Simulation summary

- bare cubic TaN(100), distorted, HfCl4 adsorbed on a full inhibitor layer of bis(dimethylamino)dimethylsilane (bound by SiMe2(NMe2)2 → SiC4H12N* + C2H6N*; 1.3 per nm²), less one molecule per cell,, 1.54 nm² cell: transition-state theory on r2SCAN+rVV10 (remark: not checked against measurements; its electronic state is in doubt; the ideal slab's distortion is peculiar to this cell; with estimated vibrations) log10 of the pre-exponential for desorption of the adsorbed molecule without reaction, in s⁻¹, at 250 °C 18.0
- a-HfO2 (6.7 OH/nm²), HfCl4 adsorbed on a full inhibitor layer of acetylacetone (enol) (bound by Hacac + OH* → C5H7O2* + H2O; 3.3 per nm²), less one molecule per cell,, 1.19 nm² cell: transition-state theory on r2SCAN+rVV10 (remark: not checked against measurements; one patch of a glass that a learned potential made; with estimated vibrations) log10 of the pre-exponential for desorption of the adsorbed molecule without reaction, in s⁻¹, at 250 °C 18.2
- a-WO3 surface (4.1 OH nm⁻²) representing the native oxide of tungsten, H2 adsorbed on a full inhibitor layer of trimethoxy(propyl)silane (bound by Si(nPr)(OMe)3 + H* → SiC5H13O2* + CH4O; 2.0 per nm²), 1.46 nm² cell: transition-state theory on r2SCAN+rVV10 (remark: this method missed its lab check on layers' densities and losses; one patch of a glass that a learned potential made) log10 of the pre-exponential for desorption of the adsorbed molecule without reaction, in s⁻¹, at 250 °C 12.6, decadic logarithm of the molecular desorption rate constant in s⁻¹ at 250 °C 12.9, decadic logarithm of the molecular desorption rate constant in s⁻¹ at 350 °C 12.8, decadic logarithm of the molecular desorption rate constant in s⁻¹ at 450 °C 12.8
- bare (111) face of copper, tricarbonyl(trimethylenemethane)ruthenium adsorbed on a full inhibitor layer of trichloro(propyl)silane (bound by Si(nPr)Cl3 → SiC3H7Cl2* + Cl*; 2.0 per nm²), less one molecule per cell,, 1.48 nm² cell: transition-state theory on r2SCAN+rVV10 (remark: not checked against measurements; with estimated vibrations) log10 of the pre-exponential for desorption of the adsorbed molecule without reaction, in s⁻¹, at 250 °C 18.1, decadic logarithm of the molecular desorption rate constant in s⁻¹ at 150 °C 3.5, decadic logarithm of the molecular desorption rate constant in s⁻¹ at 250 °C 6.3, decadic logarithm of the molecular desorption rate constant in s⁻¹ at 350 °C 8.2
- Si(100)-(2×1), with one H on each dimer atom, carrying the product of MoOCl4 → MoOCl3* + Cl* (opening one of the surface's Si-Si bonds), H2 adsorbed, 1.18 nm² cell: transition-state theory on r2SCAN+rVV10 (remark: not checked against measurements; the precursor's own reaction is doubtful) log10 of the pre-exponential for desorption of the adsorbed molecule without reaction, in s⁻¹, at 250 °C 12.6, decadic logarithm of the molecular desorption rate constant in s⁻¹ at 250 °C 13.0, decadic logarithm of the molecular desorption rate constant in s⁻¹ at 350 °C 12.9, decadic logarithm of the molecular desorption rate constant in s⁻¹ at 450 °C 12.9
- bare (110) face of tungsten, HfI4 adsorbed on a full inhibitor layer of pyridine (bound by pyridine → C5H4N* + ½ H2; 4.7 per nm²), less one molecule per cell,, 1.48 nm² cell: transition-state theory on r2SCAN+rVV10 (remark: not checked against measurements; it binds more strongly between the inhibitors; with estimated vibrations) log10 of the pre-exponential for desorption of the adsorbed molecule without reaction, in s⁻¹, at 250 °C 18.8, decadic logarithm of the molecular desorption rate constant in s⁻¹ at 250 °C 7.6, decadic logarithm of the molecular desorption rate constant in s⁻¹ at 350 °C 9.4
- TiN(111), with a full layer of O in the places of the next N, and H on one O in three, carrying the product of O-H* + MoOCl4 → O-MoOCl3* + HCl, H2 adsorbed, 0.93 nm² cell: transition-state theory on r2SCAN+rVV10 (remark: not checked against measurements; the precursor's own reaction is doubtful) log10 of the pre-exponential for desorption of the adsorbed molecule without reaction, in s⁻¹, at 250 °C 12.7, decadic logarithm of the molecular desorption rate constant in s⁻¹ at 150 °C 12.8, decadic logarithm of the molecular desorption rate constant in s⁻¹ at 250 °C 12.8, decadic logarithm of the molecular desorption rate constant in s⁻¹ at 350 °C 12.8, decadic logarithm of the molecular desorption rate constant in s⁻¹ at 450 °C 12.7
- amorphous TiO2 with adsorbed O-Mo(PhEt)(PhEt·H)* (OH density 4.1 per nm²) from the addition of bis(ethylbenzene)molybdenum to O-H* with no gas-phase byproduct, H2 adsorbed, 1.46 nm² cell: transition-state theory on r2SCAN+rVV10 (remark: not checked against measurements; one patch of a glass that a learned potential made; the precursor's own reaction is doubtful) log10 of the pre-exponential for desorption of the adsorbed molecule without reaction, in s⁻¹, at 250 °C 12.2, decadic logarithm of the molecular desorption rate constant in s⁻¹ at 150 °C 12.3, decadic logarithm of the molecular desorption rate constant in s⁻¹ at 250 °C 12.3, decadic logarithm of the molecular desorption rate constant in s⁻¹ at 350 °C 12.3, decadic logarithm of the molecular desorption rate constant in s⁻¹ at 450 °C 12.3
- amorphous MoO3 with 4.1 OH per nm² (a model of molybdenum's native oxide), carrying the product of MoOCl4 → MoOCl3* + Cl*, H2 adsorbed, 1.46 nm² cell: transition-state theory on r2SCAN+rVV10 (remark: not checked against measurements; one patch of a glass that a learned potential made; the precursor's own reaction is doubtful) log10 of the pre-exponential for desorption of the adsorbed molecule without reaction, in s⁻¹, at 250 °C 11.3, decadic logarithm of the molecular desorption rate constant in s⁻¹ at 150 °C 12.1, decadic logarithm of the molecular desorption rate constant in s⁻¹ at 250 °C 11.9, decadic logarithm of the molecular desorption rate constant in s⁻¹ at 350 °C 11.8, decadic logarithm of the molecular desorption rate constant in s⁻¹ at 450 °C 11.7
- hydroxylated monoclinic ZrO2(-111), with 4.5 bridging OH per nm², carrying the product of O-H* + Mo(MeCp)(CO)2(NO) → O-Mo(CO)2(NO)* + MeCpH, H2 adsorbed, 1.33 nm² cell: transition-state theory on r2SCAN+rVV10 (remark: not checked against measurements; the reference surface relaxed to a lower form) log10 of the pre-exponential for desorption of the adsorbed molecule without reaction, in s⁻¹, at 250 °C 12.0, decadic logarithm of the molecular desorption rate constant in s⁻¹ at 150 °C 12.2, decadic logarithm of the molecular desorption rate constant in s⁻¹ at 250 °C 12.2, decadic logarithm of the molecular desorption rate constant in s⁻¹ at 350 °C 12.2, decadic logarithm of the molecular desorption rate constant in s⁻¹ at 450 °C 12.1
- O-MoOF3*-bearing amorphous Ta2O5 surface with 4.7 OH per nm², made by O-H* + MoOF4 → O-MoOF3* + HF, H2 adsorbed, 1.27 nm² cell: transition-state theory on r2SCAN+rVV10 (remark: not checked against measurements; one patch of a glass that a learned potential made; the precursor's own reaction is doubtful; the slab has a lower form) log10 of the pre-exponential for desorption of the adsorbed molecule without reaction, in s⁻¹, at 250 °C 12.1, decadic logarithm of the molecular desorption rate constant in s⁻¹ at 150 °C 12.4, decadic logarithm of the molecular desorption rate constant in s⁻¹ at 250 °C 12.4, decadic logarithm of the molecular desorption rate constant in s⁻¹ at 350 °C 12.3, decadic logarithm of the molecular desorption rate constant in s⁻¹ at 450 °C 12.3
- bare (0001) face of ruthenium, HfCl4 adsorbed on a full inhibitor layer of trimethoxy(propyl)silane (bound by Si(nPr)(OMe)3 → SiC6H15O3* + ½ H2; 1.9 per nm²), 1.57 nm² cell: transition-state theory on r2SCAN+rVV10 (remark: not checked against measurements; with estimated vibrations) log10 of the pre-exponential for desorption of the adsorbed molecule without reaction, in s⁻¹, at 250 °C 17.6
- methylated amorphous SiO2 (a model of SiOCH), with 2.8 Si-CH3 and 1.4 OH per nm², carrying the product of Mo(CO)6 → Mo(CO)5* + CO, H2 adsorbed, 1.45 nm² cell: transition-state theory on r2SCAN+rVV10 (remark: not checked against measurements; one patch of a glass that a learned potential made; the slab may have a lower form) log10 of the pre-exponential for desorption of the adsorbed molecule without reaction, in s⁻¹, at 250 °C 12.5, decadic logarithm of the molecular desorption rate constant in s⁻¹ at 150 °C 12.6, decadic logarithm of the molecular desorption rate constant in s⁻¹ at 250 °C 12.6, decadic logarithm of the molecular desorption rate constant in s⁻¹ at 350 °C 12.6, decadic logarithm of the molecular desorption rate constant in s⁻¹ at 450 °C 12.5